Ca2MnGaS5 in Cmc2_1 / DFT-r2SCAN / Bader volume averaged over Ca sites: 13.7 Å³ / Bader volume averaged over Mn sites: 10.8 Å³ / Bader volume averaged over Ga sites: 11.8 Å³ / Bader volume averaged over S sites: 27.6 Å³
Ca2ZrPt4Ge3 in P-4m2 / DFT-r2SCAN / Bader volume averaged over Ca sites: 13.4 Å³ / Bader volume averaged over Zr sites: 14.4 Å³ / Bader volume averaged over Pt sites: 24.8 Å³ / Bader volume averaged over Ge sites: 17.4 Å³
C9H15NO7S in P1 / r²SCAN+rVV10 / Bader volume averaged over C sites: 6.9 Å³ / Bader volume averaged over H sites: 5.8 Å³ / Bader volume averaged over O sites: 14.4 Å³ / Bader volume averaged over N sites: 17.8 Å³ / Bader volume averaged over S sites: 4.0 Å³
ScPt2In in P4/mmm / DFT-r2SCAN / Bader volume averaged over Sc sites: 9.9 Å³ / Bader volume averaged over Pt sites: 22.6 Å³ / Bader volume averaged over In sites: 15.6 Å³
ScCmO3 in Pnma / DFT-r2SCAN / Bader volume averaged over Sc sites: 8.1 Å³ / Bader basin volume averaged over Cm sites: 16.9 Å³ / Bader volume averaged over O sites: 13.1 Å³
Mn3As2 in C2/m / DFT-r2SCAN / Bader volume averaged over Mn sites: 12.7 Å³ / Bader volume averaged over As sites: 23.7 Å³
Na2HPO4·H2O in P-1 / DFT-r2SCAN / Bader volume averaged over Na sites: 8.5 Å³ / Bader volume averaged over H sites: 1.6 Å³ / Bader volume averaged over P sites: 2.9 Å³ / Bader volume averaged over O sites: 17.0 Å³
TaPd5Pt6 in Immm / DFT-r2SCAN / Bader volume averaged over Ta sites: 11.5 Å³ / Bader volume averaged over Pd sites: 14.2 Å³ / Bader volume averaged over Pt sites: 16.6 Å³
MnCo5Al4 in P4/mmm / DFT-r2SCAN / Bader volume averaged over Mn sites: 10.5 Å³ / Bader volume averaged over Co sites: 16.7 Å³ / Bader volume averaged over Al sites: 5.1 Å³
Ti6Nb2Mo in P-3m1 / DFT-r2SCAN / Bader volume averaged over Ti sites: 13.4 Å³ / Bader volume averaged over Nb sites: 23.0 Å³ / Bader volume averaged over Mo sites: 28.1 Å³
Y8Sc in I4/mmm / DFT-r2SCAN / Bader volume averaged over Y sites: 32.7 Å³ / Bader volume averaged over Sc sites: 31.1 Å³
Ni2O(SO4) in I4_1/amd / r²SCAN+U / Bader volume averaged over Ni sites: 9.2 Å³ / Bader volume averaged over S sites: 3.4 Å³ / Bader volume averaged over O sites: 13.1 Å³